{"formula": "K2PdF5", "sg": "P4/mmm", "xc": "r2SCAN meta-GGA", "atomic volume [Å^3/atom]": 17.7}
{"formula": "magnesium zinc cobalt oxide (Mg14ZnCoO16)", "sg": "P4/mmm, No. 123", "xc": "r²SCAN+U", "atomic volume [Å^3/atom]": 9.3}
{"formula": "Nb-Co-Ir compound Nb2Co5Ir", "sg": "Amm2, No. 38", "xc": "r2SCAN meta-GGA", "atomic volume [Å^3/atom]": 12.7}
{"formula": "strontium yttrium silver selenide (SrYAgSe3)", "sg": "C2/m, No. 12", "xc": "r²SCAN+rVV10", "atomic volume [Å^3/atom]": 25.8}